## ordered Hg0.4Zn0.6Se0.2Te0.8 [R3m, no. 160], using the Cd2Zn3SeTe4 cell parameters
HISS results
computed E_gap: 0.71 eV

## Hg6Te7Zn [R3m, no. 160]
r2SCAN results
remark: without LO-TO splitting
highest phonon wavenumber at q = 0 (without LO–TO splitting): 177 1/cm

## Cd4ZnO5 [I4]
PBEsol results
N(E) within ~0.2 eV of E_F: 0.203 states/eV per atom
G_VRH: 47.34 GPa
Young's modulus (Voigt–Reuss–Hill average): 127.8 GPa
single-crystal elastic constant C11: 218.5 GPa
single-crystal elastic constant C12: 120.1 GPa
single-crystal elastic constant C13: 113.2 GPa

## FLaO3Te [P-1, no. 2], -0.5% strain applied along the [100] axis
r2SCAN results
static ε_r: 8.9